Calculated properties

[r2SCAN meta-GGA] Ga2S2Te, tellurium-site iodine (I_Te) in a sheet, 1-in-12 replacement: density of states within about 0.4 eV of the Fermi level = 0.227 states/eV per atom
[PET-OMat-S (machine-learned potential)] YPd9In2 [P4/mmm], Cu substituting for Pd (site 4 of 4), 1 in 18: substitution energy = 0.3 eV
[DFT-LDA] AgCu2SnSe4 [I-42m]: density of states within about 0.4 eV of the Fermi level = 0.513 states/eV per atom
[r2SCAN meta-GGA] (100)-oriented tetragonal RuNbO4 surface [P-421m], 7.2 Å thin film: surface energy = 1.5 J/m2
[HSE06 hybrid DFT] monoclinic MnNb2S6 [C2/m] (remark: not the ground state): density of states within about 0.2 eV of the Fermi level = 0.182 states/eV per atom, spin polarisation near the Fermi level = -83.29 %, largest spin moment on one atom = 3.522 μB
[DFT (PBEsol)] monoclinic HfTiW2As4 [Cm]: energy of formation = -0.5 eV/atom
[HSE06 hybrid DFT] tetragonal MgNiIn5 [P4/mmm]: density of states within about 0.4 eV of the Fermi level = 0.353 states/eV per atom
[DFT (PBEsol)] cubic Ti3In [Fm-3m], neutral titanium-on-indium antisite (Ti_In), 32-atom simulation cell (remark: doubtful): net spin moment of the cell = 13.56 μB
[HSE06 hybrid DFT] CuAu-type copper indium sulfide, indium-site aluminum (Al_In), 1-in-8 replacement (remark: doubtful: it includes the strain energy of another functional's geometry): substitution energy = -1.3 eV
[HSE12s+SOC] (10-10)-oriented rhombohedral La2Sc surface [R32], 5.3 Å thin film (remark: doubtful: it includes the strain energy of another functional's geometry): surface energy = 0.8 J/m2
[r2SCAN meta-GGA] orthorhombic GaVO4 (gallium vanadate) [Cmcm], vanadium-site titanium (Ti_V), 1-in-6 replacement: substitution energy = 1.2 eV
[N12] Ba3LaRu2O9 [P63/mmc], N substituting for O (6-fold site), 1 in 18: net spin moment of the cell = 4.999 μB, largest spin moment on one atom = 0.978 μB
[MEAM (force field)] Ni3Cu [C2/m], (010) surface, 6.2 Å film: surface energy = 1.8 J/m2
[HSE06 hybrid DFT] triclinic Zn6S2Te3Se [P1]: volume = 25 Å³/atom
[HSE06 hybrid DFT] hexagonal WAl5 [P6322], tungsten-site copper (Cu_W), 1-in-6 replacement: substitution energy = 2.1 eV
[r2SCAN meta-GGA] tetragonal Ti6CuRhPt4 [I4/mmm]: density of states within about 0.4 eV of the Fermi level = 0.998 states/eV per atom, shear modulus (Hill average) = 70.76 GPa, Young's modulus (Hill average) = 189.6 GPa, energy of mixing from Ti3RhPt2 and Ti3CuPt2 in the P4/mmm structure = -6.893 meV/atom, Poisson's ratio (Hill average) = 0.340, longitudinal speed of sound in a polycrystal = 5.050 km/s